DFT results

crystal & case & theory & remark & reaction threshold energy from thermochemistry at 0 K [eV] \\
\hline
the gas-phase dissociative ionization e⁻ + Hf(OMe) → Hf + OCH3⁺ (rearranged) + 2 e⁻ & - & CCSD(T)//ωB97X-D3(BJ) & not checked against measurements; an atom's spin-orbit lowering may be too small & 12.47 \\
gas-phase electron–AlCl2(SH) collision process yielding the AlCl(SH)⁺ fragment ion, a neutral Cl atom and 2 free electrons & - & PBE0-D3(BJ)//ωB97X-D3(BJ) & not checked against measurements & 12.41 \\
dissociative (e,2e) reaction of gas-phase ScF yielding Sc⁺ and atomic F & - & CCSD(T)//ωB97X-D3(BJ) & not checked against measurements & 12.83 \\
RuO3 + F⁻ channel of DEA to gaseous RuO3F & - & B2GP-PLYP-D3(BJ)//ωB97X-D3(BJ) & not checked against measurements & -0.95 \\
the gas-phase dissociative electron attachment e⁻ + MgH(OMe) → Mg(OMe) + H⁻ & - & B2GP-PLYP-D3(BJ)//ωB97X-D3(BJ) & not checked against measurements & 2.35 \\
O atom elimination from AsO2(OH) upon gas-phase electron capture to leave the AsO(OH)⁻ anion & - & ωB97M-V//ωB97X-D3(BJ) & not checked against measurements & 1.81 \\
gas-phase dissociative electron attachment e⁻ + IrCp(C2Me2)(CO) → IrCp(C2Me2)⁻ + CO & C2Me2: 2-butyne & PBE0-D3(BJ)//ωB97X-D3(BJ) & not checked against measurements & 1.34 \\
electron-induced loss of a singly charged bromine cation from gas-phase GaCl2Br leaving neutral GaCl2 and 2 free electrons & - & B2GP-PLYP-D3(BJ)//ωB97X-D3(BJ) & not checked against measurements & 15.22 \\
gas-phase ion-pair formation e⁻ + SnCl2(PMe3) → SnCl2⁻ + PMe3⁺ + e⁻ & - & B2GP-PLYP-D3(BJ)//ωB97X-D3(BJ) & not checked against measurements & 7.32 \\
Cl atom elimination from SnFCl upon gas-phase electron capture to leave the SnF⁻ anion & - & CCSD(T)//ωB97X-D3(BJ) & not checked against measurements & 2.90 \\
MoCl4 + O⁻ channel of DEA to gaseous MoOCl4 & - & ωB97M-V//ωB97X-D3(BJ) & not checked against measurements; unsure, as CCSD(T) disagrees & 2.87 \\
gas-phase dissociative electron attachment e⁻ + InMe(SiMe3) → In(SiMe3)⁻ + CH3 & - & PBE0-D3(BJ)//ωB97X-D3(BJ) & not checked against measurements & 0.80 \\